Be$_2$Zn$_2$Te$_3$Se (Pm) / DFT-PBEsol / ε$_s$ 10
At$_2$BrCl$_5$ (Cm) / r2SCAN+D3(BJ) (remark: doubtful: it relaxed to a cell whose proportions differ from the given one's by over 8%) / ε$_s$ 9
CaIn$_2$PbBr$_6$ (R3) / DFT-PBEsol / ε$_s$ 14
Ga$_2$AlP$_3$ (I$\bar{4}$m2) / DFT-PBEsol / ε$_s$ 12
LiCuZnHfS$_4$ (P222) / DFT-PBEsol / ε$_s$ 10
RbLaTl2Br6 (R3) / DFT-PBEsol / ε$_s$ 9
Mg2AgInS4 (Cm) / DFT-PBEsol (remark: doubtful) / ε$_s$ 9
Y2ScAlO6 (R-3) / DFT-PBEsol / ε$_s$ 25
SrCa$_5$HfO$_8$ (Immm) / DFT-PBEsol / ε$_s$ 14
CaMg$_3$C$_6$ (Pm) / DFT-PBEsol / ε$_s$ 11
Y$_3$In$_3$Se$_5$S (Cm) / DFT-PBEsol (remark: doubtful) / ε$_s$ 32
In2Al3P5 (R3m) / DFT-PBEsol / ε$_s$ 12